Computed values

At the r2SCAN level, CuNiRhZr in Pmmm (ε_[001] = +4.5%, uniaxial) shows a longest distance from Rh to its first shell of neighbours of 2.839 Å and a mean transverse strain of -1.228 %.
At the r2SCAN level, Ga₂RhMg₃ in Immm shows a longest distance from Rh to its first shell of neighbours of 2.727 Å.